Simulation summary

WC run on HfSc2Cu [P4/mmm] (remark: doubtful) finished: average Fermi velocity = 2.699 10⁵ m/s
DFT-HSE06 run on Cu3Au-type PtCu3, +1.5% uniaxial strain parallel to [110] (remark: doubtful) finished: average Fermi velocity = 8.299 10⁵ m/s
DFT-PBEsol run on Ag2NiAu [P4/mmm] finished: average Fermi velocity = 4.583 10⁵ m/s
DFT-r2SCAN run on Ir3Au [I4/mmm] (remark: doubtful) finished: average Fermi velocity = 4.006 10⁵ m/s
DFT-r2SCAN run on L12 Au3Cu finished: average Fermi velocity = 8.969 10⁵ m/s
DFT-HSE06 run on TaAg2 [Immm] finished: average Fermi velocity = 6.627 10⁵ m/s
WC run on LaBi [P4/mmm], under an applied pressure of 6 GPa (remark: doubtful) finished: average Fermi velocity = 3.847 10⁵ m/s
DFT-PBEsol run on hcp Cd, under an applied pressure of 4.5 GPa (remark: doubtful) finished: average Fermi velocity = 12.63 10⁵ m/s
DFT-PBEsol run on MgAl [C2/m], on the lattice of MgGa (remark: doubtful) finished: average Fermi velocity = 10.60 10⁵ m/s
TPSS run on Ni2AuZn [I4/mmm], under biaxial strain of -0.75% in the (001) plane finished: average Fermi velocity = 3.049 10⁵ m/s
DFT-PBEsol run on Ga [R-3m] (remark: doubtful) finished: average Fermi velocity = 12.76 10⁵ m/s
DFT (LDA) run on AuSbTe2 [Cmmm] (remark: doubtful) finished: average Fermi velocity = 8.932 10⁵ m/s
DFT (LDA) run on L12 VPt3, under an applied pressure of 1.5 GPa (remark: doubtful) finished: average Fermi velocity = 2.487 10⁵ m/s
M11-L run on L12 Pt3Ag [Pm-3m], +2.25% uniaxial strain parallel to [111] finished: average Fermi velocity = 4.440 10⁵ m/s
DFT (LDA) run on alpha-NiS [P63/mmc] (remark: doubtful) finished: average Fermi velocity = 3.605 10⁵ m/s
SG4 run on alpha-Ti [P63/mmc], shear strain of +4.5% between the [0001] and [11-20] directions finished: average Fermi velocity = 2.616 10⁵ m/s, E_strain = 4.819 meV/atom, τ = 1.958 GPa